Calculated properties

rev-vdW-DF2 predicts that CCC(C)CCHCO on Ru(10-11) (remark: this method missed its lab check) has a formation energy (gas-phase references: CH<sub>4</sub>, H<sub>2</sub>O, H<sub>2</sub>) of 8.40 eV.

r²SCAN+rVV10//rev-vdW-DF2 predicts that Ni(CH3CH(CH2)CH3)(tmeda)Cl adsorbed on Al/Ni-terminated NiAl(110) (tmeda: tetramethylethylenediamine) (remark: the same calculation in rev-vdW-DF2 missed its lab check) has a formation energy relative to Ni(s), CH<sub>4</sub>(g), NH<sub>3</sub>(g), HCl(g) and H<sub>2</sub>(g) of 7.76 eV.